Calculated properties

- polar o-Hf₀.₅Zr₀.₅O₂ with 6.25% of the cations replaced by Ce, (001) epitaxial film, +3% biaxial strain, alloy modeled by one Hf₁₅Zr₁₅Ce₂O₆₄ SQS: r2SCAN+rVV10 ⟨Z*⟩ of Ce 5.47 e, ⟨Z*⟩ of Hf 5.28 e, ⟨Z*⟩ of Zr 5.35 e, ⟨Z*⟩ of O -2.66 e
- cerium-doped Hf₀.₅Zr₀.₅O₂, monoclinic P21/c polymorph, 12.5% cation-site doping, ε_xx = ε_yy = +2% referred to the polar phase's (111) plane, this phase's own lowest-energy orientation, one SQS realization, Hf₁₄Zr₁₄Ce₄O₆₄: r2SCAN+rVV10 ⟨Z*⟩ of Ce 5.61 e, ⟨Z*⟩ of Hf 5.26 e, ⟨Z*⟩ of Zr 5.33 e, ⟨Z*⟩ of O -2.67 e